First-principles data

Crystal, System, Theory, Remark, Harmonic free energy of adsorption at 10 Pa (200 °C) [eV], Harmonic free energy of adsorption at 10 Pa (300 °C) [eV], Harmonic free energy of adsorption at 10 Pa (400 °C) [eV]
Al(CH₂CHCH₂)(C₂H₅)₂ adsorbate on the Al/Ir-terminated IrAl(110) facet, -, RPBE//rev-vdW-DF2, the same calculation in rev-vdW-DF2 missed its lab check on binding energies, 0.47, 0.80, 1.12
molecularly adsorbed H(acac) on Ru(101̄5), Hacac: acetylacetone (enol), r2SCAN+rVV10//rev-vdW-DF2, the same calculation in rev-vdW-DF2 missed its lab check on binding energies, -1.43, -1.13, -0.85
adsorbed cyclo-CH(SiH₃)CHCHCHCH on the Si-terminated (210) surface of TiSi (indexed with b < c < a), -, r2SCAN+rVV10//rev-vdW-DF2, the same calculation in rev-vdW-DF2 missed its lab check on binding energies, -0.36, -0.07, 0.22
CH3CH(CH3)NCHCH3 adsorbed on Si-terminated CoSi2(111), -, optB88-vdW//rev-vdW-DF2, the same calculation in rev-vdW-DF2 missed its lab check on binding energies, 0.24, 0.54, 0.84
AlH₃ adsorbate on the Al/Rh-terminated RhAl(110) facet, -, r2SCAN+rVV10//rev-vdW-DF2, the same calculation in rev-vdW-DF2 missed its lab check on binding energies, -2.58, -2.36, -2.13
Ir(EtCp)(cod) adsorbed on Ir(211), "cod: 1,5-cyclooctadiene", optB88-vdW//rev-vdW-DF2, the same calculation in rev-vdW-DF2 missed its lab check on binding energies, -2.63, -2.29, -1.96
SiH4 adsorbed on Si-terminated ZrSi2(021) (axes c < a < b), -, r2SCAN+rVV10//rev-vdW-DF2, the same calculation in rev-vdW-DF2 missed its lab check on binding energies, 0.70, 0.91, 1.11
CH₂CHI adsorbed on the Cu (111) facet, -, r2SCAN+rVV10//rev-vdW-DF2, the same calculation in rev-vdW-DF2 missed its lab check on binding energies, 0.41, 0.65, 0.89
AlH2Cl adsorbed on Al/Ni-terminated NiAl(110), -, r2SCAN+rVV10//rev-vdW-DF2, the same calculation in rev-vdW-DF2 missed its lab check on binding energies, -1.10, -0.84, -0.59
BF3 adsorbed on Rh(211), -, optB88-vdW//rev-vdW-DF2, the same calculation in rev-vdW-DF2 missed its lab check on binding energies, 0.71, 0.91, 1.11
"HN(CH₃)₂ adsorbed at the Ni-terminated (100) face of δ-Ni₂Si, with axes b < a < c", -, rev-vdW-DF2, this method missed its lab check on binding energies, -0.24, 0.01, 0.26
Al(CH₃)F₂ adsorbed on the Mo (111) facet, -, rev-vdW-DF2, this method missed its lab check on binding energies, -1.64, -1.35, -1.08
surface-bound SiCl₂I₂ on silicon-terminated Mo₃Si(110), -, rev-vdW-DF2, this method missed its lab check on binding energies, -0.79, -0.51, -0.25
Al(N(CH3)2)2(Me-amd) adsorbed on Al/Co-terminated CoAl(110), "Me-amd: N,N'-dimethylacetamidinate", rev-vdW-DF2, this method missed its lab check on binding energies, -0.40, -0.03, 0.34
SiH₄(ads) on the mixed Ni–Si termination of NiSi(010) (unit cell edges b < a < c), -, r2SCAN+rVV10//rev-vdW-DF2, "the same calculation in rev-vdW-DF2 missed its lab check on binding energies; some starts fell apart, so it may be short-lived", 0.16, 0.39, 0.63
HI adsorbed on Al-terminated Al3Ta(110), -, optB88-vdW//rev-vdW-DF2, "the same calculation in rev-vdW-DF2 missed its lab check on binding energies; some starts fell apart, so it may be short-lived", 0.68, 0.89, 1.10